1. Rb3LaF6 [P21/c]: r²SCAN centre of gravity of the occupied Rb p-orbital PDOS -6.91 eV, offset of the lower fluorine p-band edge above the upper rubidium p-band edge 5.31 eV